crystal & space group & method & density of states within about 0.4 eV of the Fermi level [states/eV per atom] \\
\hline
intermetallic Sr₅Ga₉ & R-3m, #166 & SOGGA & 0.415 \\